Computed values

monoclinic ordered HgS₀.₅Se₀.₅ (Cm) (-1.2% (001) biaxial strain) was studied in DFT-PBEsol, where its lattice parameter a equals 15.54 angstrom, its unit-cell parameter b equals 4.204 angstrom, its unit-cell edge length c equals 7.437 angstrom, its crystal density equals 7.868 g cm⁻³, its mean NN distance equals 2.574 angstrom and its shortest Se nearest-neighbour distance equals 2.635 angstrom. Within DFT-PBE, monoclinic ordered Sn₀.₅Ge₀.₁₂₅Si₀.₃₇₅ (Pm) (-2% [010] uniaxial strain) is found to have a lattice parameter a of 7.515 angstrom, a unit-cell parameter b of 4.203 angstrom, a unit-cell edge length c of 7.562 angstrom, a crystal density of 4.668 g cm⁻³, a mean NN distance of 2.561 angstrom and a shortest Si nearest-neighbour distance of 2.441 angstrom.